bulk θ (C2/m) Al2O3 by r2SCAN on r2SCAN+rVV10 geometries (remark: not checked against measurements) -> energy relative to the bulk α (corundum, R-3c) phase 54.6 meV per cation